Calculated properties

Formula & Symmetry & Theory & Average distance from B to its 3 nearest neighbors [Å] \\
\hline
KBaBO3 & C2/m & HSE06 hybrid DFT & 1.380 \\